formula; symmetry; case; functional; remark; result; experiment
ScAgCuGa; F-43m; -; HSE06 hybrid DFT; -; lowest zone-centre optic mode frequency (negative when imaginary) 107.8 cm^-1; -
Y6In2GaP3; C2/m; -; r2SCAN meta-GGA; -; "unit-cell parameter a 6.793 Å; cell length b 11.76 Å; unit-cell parameter c 8.041 Å; D_calc 4.986 g cm⁻³; average nearest-neighbour interatomic distance 2.873 Å; β (conventional cell) 106.3 °"; -
Ca4BiTe2I; I4/mmm; -; DFT (PBEsol); -; B_0 35 GPa; -
Li2SnO3; Cmmm; +2.4% axial strain in the [100] direction; r2SCAN meta-GGA; without LO-TO splitting; highest phonon wavenumber at q = 0 (without LO–TO splitting) 638 cm^-1; -
La2Cr2O3Te2; I4/mmm; -; HSE06 hybrid DFT; not the ground state; magnetization M 0.89 μB per atom; -
Ta3Zr2CN4; P3m1; -; r2SCAN meta-GGA; -; V/N 11.5 Å^3/atom; -
Ba2Mg2SeS3; Pmm2; -; r²SCAN+D3(BJ); -; static k value 12.5; -
CoGe2; P-62m; -; r2SCAN meta-GGA; -; "D_calc 8.017 g cm⁻³; average nearest-neighbour interatomic distance 2.443 Å; unit-cell parameter a 6.506 Å; unit-cell parameter c 3.461 Å; Ge-site bond distance averaged over the first neighbor shell 2.788 Å"; CoGe2 (face-centered orthorhombic): density 7.5 g/cm³